Computed values

Within HISS, Zr3AlC (Pm-3m, No. 221) (remark: without LO-TO splitting) is found to have a highest phonon wavenumber at q = 0 (without LO–TO splitting) of 616 1/cm.
Within SCAN+rVV10, YGaH6 (R-3m) (+2% biaxial strain in the (0001) plane) is found to have a DOS within ~0.2 eV of E_F of 0.069 states/eV per atom, an energy relative to the unstrained structure of 3.226 meV per atom and a mean biaxial stress (tension positive) of 3.525 GPa.